DFT results

Q: What does GGA-PBEsol give for Al₂Ru (Cmcm, No. 63)?
A: The bulk modulus is 176 GPa.